{"formula": "ZnPbP₂", "sg": "I4̄2d, #122", "xc": "GGA-PBEsol", "formation energy [eV/atom]": 0.0}
{"formula": "Ga₃AlP₃N", "sg": "R3m, #160", "xc": "HSE06 hybrid DFT", "remark": "doubtful: it includes the strain energy of another functional's geometry", "formation energy [eV/atom]": -0.5}